Computed values

Crystal  Symmetry  Method  Calculated band gap [eV]
C₂H₆SeSCl₂  P2₁  HSE06  3.80